Computed values

Crystal & Space group & System & experimental value & Functional & Remark & Result \\
\hline
FeB-type LaSi & Pnma & - & formation enthalpy -130 kJ/mol (298 K) & PBE+D4 & doubtful: it includes the strain energy of another functional's geometry & heat of formation -0.76 eV atom⁻¹ \\
Ce2SiGe & Pmn21 & (100) surface, 3.9 Å film & - & MACE-MPA-0 (machine-learned potential) & - & surface energy per unit area 0.97 J/m^2 \\
potassium hydride (KH) & Fm-3m & - & - & PBEsol & - & static relative permittivity 7.8 \\
Nb2CP MAX phase & - & (11-20) facet, 6.5 Å film & - & PBEsol & - & density of states N(E) averaged over approximately EF ± 0.2 eV 0.597 states/eV per atom \\